Computed values

Calculations on Al4Sb3As in P-43m with WC yield a hole conductivity effective mass (directional harmonic mean) of 0.157 mₑ. Calculations on GaScAl2O6 in R3 (-0.75% biaxial strain in the (0001) plane) with GGA-PBEsol yield a hole conductivity effective mass (directional harmonic mean) of 1.639 mₑ, an elastic strain energy of 1.801 meV per atom and a mean in-plane stress (negative in compression) of -3.615 GPa. Calculations on ScPb2SbO6 in P4/mmm (+3.6% biaxial strain in the (100) plane) with GGA-PBE yield a hole conductivity effective mass (directional harmonic mean) of 0.617 mₑ, an elastic strain energy of 26.94 meV per atom and a mean in-plane stress (negative in compression) of 8.215 GPa. Calculations on Ga₄TeSe₂S in #8 (+2.4% isotropic strain within the (001) plane) with rev-vdW-DF2 yield a hole conductivity effective mass (directional harmonic mean) of 0.319 mₑ, an elastic strain energy of 5.844 meV per atom and a mean in-plane stress (negative in compression) of 1.670 GPa. With LDA, we obtain for ScIn₂GaN₄ in #8 (-1.5% (001) biaxial strain, out-of-plane dimension fixed) (remark: doubtful) a hole conductivity effective mass (directional harmonic mean) of 1.111 mₑ. Calculations on MgSn₅O₆ in #99 (-0.75% isotropic strain within the (001) plane) with PBE+D3(BJ) (remark: doubtful) yield a hole conductivity effective mass (directional harmonic mean) of 1.170 mₑ. Calculations on SnHfS₄ in #164 (cell parameters taken from SnPtS₄) with AM05 (remark: doubtful: the gap is so narrow that the bands may be inverted) yield a hole conductivity effective mass (directional harmonic mean) of 0.472 mₑ. Calculations on YScGaN3 in I4mm with optB86b-vdW (remark: doubtful) yield a hole conductivity effective mass (directional harmonic mean) of 0.408 mₑ. Calculations on Ge2SSe in Pmn21 with LDA yield a hole conductivity effective mass (directional harmonic mean) of 0.308 mₑ. With r2SCAN+D3(BJ), we obtain for bismuth monobromide in #12 a hole conductivity effective mass (directional harmonic mean) of 0.461 mₑ. Calculations on TaNbSb2O10 in Pm (-1.2% biaxial strain in the (001) plane) with vdW-DF-C09 (remark: doubtful) yield a hole conductivity effective mass (directional harmonic mean) of 2.226 mₑ. With GGA-PBEsol, we obtain for Ba₃SnTi₂O₉ in #123 (remark: doubtful) a hole conductivity effective mass (directional harmonic mean) of 1.337 mₑ. With GGA-PBEsol, we obtain for Ge₃Si₃N₈ in #6 (+2% (010) biaxial strain, out-of-plane dimension fixed) (remark: doubtful) a hole conductivity effective mass (directional harmonic mean) of 6.668 mₑ and an elastic strain energy of 13.74 meV per atom. With GGA-PBEsol, we obtain for Hf₃Si₃N₈ in #146 a hole conductivity effective mass (directional harmonic mean) of 1.490 mₑ. Calculations on MgZn3Se4 in P3m1 with GGA-PBEsol yield a hole conductivity effective mass (directional harmonic mean) of 0.296 mₑ, a Voigt–Reuss–Hill shear modulus of 23.20 GPa, a VRH-averaged elastic modulus E of 61.60 GPa, a single-crystal elastic constant C11 of 93.61 GPa and a single-crystal elastic constant C12 of 45.97 GPa. With GGA-PBE, we obtain for YScInN₃ in #156 (remark: doubtful) a hole conductivity effective mass (directional harmonic mean) of 0.431 mₑ. With LDA, we obtain for Pb₄Zn₄S₇Se in #8 a hole conductivity effective mass (directional harmonic mean) of 0.582 mₑ. With GGA-PBEsol, we obtain for Mg₂ZrO₄ in #74 (uniaxial strain ∥ [010]: +3%, transverse dimensions constant) (remark: doubtful) a hole conductivity effective mass (directional harmonic mean) of 1.329 mₑ. Calculations on zirconium titanate in #31 (-2% isotropic strain within the (001) plane) with LDA yield a hole conductivity effective mass (directional harmonic mean) of 3.323 mₑ. Calculations on LuAlO3 in R32 with GGA-PBE yield a hole conductivity effective mass (directional harmonic mean) of 1.636 mₑ. Calculations on Li₃LaPAs in #156 with r²SCAN yield a hole conductivity effective mass (directional harmonic mean) of 0.400 mₑ. With GGA-PBEsol, we obtain for wurtzite magnesium selenide in #186 a hole conductivity effective mass (directional harmonic mean) of 0.523 mₑ. With PW91, we obtain for Sr₂ZrTiO₆ in #124 (remark: doubtful) a hole conductivity effective mass (directional harmonic mean) of 2.166 mₑ. With mBJ, we obtain for Li₄GeCO₆ in #5 a hole conductivity effective mass (directional harmonic mean) of 2.708 mₑ. Calculations on SnSi₅C₆ in #5 with GLLB-SC yield a hole conductivity effective mass (directional harmonic mean) of 0.581 mₑ. With SCAN, we obtain for SnSi₂C₃ in #119 (+2.4% (001) biaxial strain, out-of-plane dimension fixed) a hole conductivity effective mass (directional harmonic mean) of 0.407 mₑ, an elastic strain energy of 18.75 meV per atom and a mean in-plane stress (negative in compression) of 9.928 GPa. With GGA-PBE, we obtain for SnGeSi2O8 in C2 (+2.4% biaxial strain in the (100) plane) (remark: doubtful) a hole conductivity effective mass (directional harmonic mean) of 3.663 mₑ. With WC, we obtain for Y₂ScAlO₆ in #187 (under 6 GPa pressure) a hole conductivity effective mass (directional harmonic mean) of 1.370 mₑ. Calculations on TiWO₅ in #26 with GGA-PBEsol (remark: doubtful) yield a hole conductivity effective mass (directional harmonic mean) of 3.685 mₑ. Calculations on HgZnS2 in Cm (+0.8% biaxial strain in the (001) plane) with GLLB-SC yield a hole conductivity effective mass (directional harmonic mean) of 0.298 mₑ. Calculations on WMo₃SeTe₇ in #156 with rev-vdW-DF2 yield a hole conductivity effective mass (directional harmonic mean) of 1.580 mₑ. With MS2, we obtain for Zr₃GeO₈ in #12 (cell parameters taken from Sn₃GeO₈) a hole conductivity effective mass (directional harmonic mean) of 2.092 mₑ.